Q: What does r²SCAN+rVV10 give for a free-standing (001) slab of monoclinic (P21/c) HfO₂ with 6 cation layers (2x1 cell, bare film, Al-doped at 2 Hf sites with 1 O vacancy, cell area 53 Å², dopants in the 2nd cation layer) (remark: not checked against measurements)?
A: The ΔE_sol vs. corundum and monoclinic HfO₂ is 0.853 eV per Al and the vacuum-level step change ΔΔE_vac (doped minus undoped, dopant side minus opposite side) is 0.59 eV.